First-principles data

PBEsol+DMFT gives Ti5Al4 (space group P63/mcm) (on the lattice of Zr5Al4) a largest screened d-shell local moment in the paramagnetic phase of 0.519 μB, a largest instantaneous d-shell magnetic moment of 1.723 μB and a mass enhancement factor of 1.404.

HSE06 hybrid DFT gives NiSr2O3F (space group P4/nmm, #129) a V/N of 13.2 A^3/atom.

r2SCAN+D3(BJ) predicts that GaIn7Se4S4 (space group P3m1, #156) has a hole effective mass (harmonic mean over directions) of 0.333 m_0.

mTASK gives C2H2BClF3N (space group P-1, #2) (at 1.5 gigapascals) (remark: doubtful) an electron effective mass of 8.67 m_0.

HSE06 hybrid DFT predicts that MnAgNaTe2 (space group Cm, #8) (at 1 gigapascals) has a highest spin moment of any atom of 4.452 μB.

r2SCAN meta-GGA gives AgCu4S4 (space group P-3m1) a V/N of 16.8 A^3/atom.

MS-B86bl predicts that Bi3CuAg8 (space group P3m1, #156) has an E_form of 0.20 eV per atom.

rMS-RPBEl gives C4H6O2 (space group P21/c) (at 3 GPa) a hole effective mass (harmonic mean over directions) of 3.704 m_0.